According to DFT-r2SCAN, a (111) thin film of Fr₂PtI₆ (about 13 Å thick (on the ordered crystal's own axes)) has an electron affinity χ of 4.63 eV.
At the r2SCAN+D3(BJ)-ATM level, K₂Na₂HgAs₂(112̄0) (R3̄m, No. 166) (8.0 Å film) shows an electron affinity χ of 2.43 eV.
According to DFT-PBEsol, RbScGeBr₆(112̄0) (P312, No. 149) (7.0 Å film) has an electron affinity χ of 3.68 eV.
According to HSE12s, KNaZnSe₂(001) (C2/c, No. 15) (10.8 Å film) has an electron affinity χ of 2.36 eV.